| Formula | Space group | Case | Theory | Result | measured |
|---|---|---|---|---|---|
| Al6TiW | Cmmm, #65 | - | DFT (r2SCAN) | a 5.362 Å; lattice parameter b 8.386 Å; lattice constant c 5.368 Å | - |
| (10-10)-oriented C2NbSi surface | P6_3mc, #186 | film thickness 8.2 Å | DFT (LDA) | DOS near EF (about ±0.2 eV) 0.298 states/eV per atom | - |
| TaNbN | P4/nmm | (100) surface, 7.8 Å film | DFT (LDA) | WF 3.95 eV | - |
| 2H-S2Sn | P-3m1, #164 | two-dimensional structure, 4-layer | DFT (LDA) | E_vac − E_CBM 5.56 eV | S2Sn (P-3m1): electron affinity 4.2 eV |